Simulation summary

CuAu-ordered InGaSb2 (space group P-4m2), -2.4% uniaxial strain along [100] | GGA-PBEsol | volume: 31 Å^3/atom
V2Se5 (space group Cmmm, orthorhombic) | GGA-PBE | volume: 26 Å^3/atom
In4AsN3 (space group P-43m, cubic) | GGA-PBEsol | volume: 18 Å^3/atom
ordered Si0.5Sn0.5 (space group Imm2, orthorhombic) | GGA-PBE | volume: 28 Å^3/atom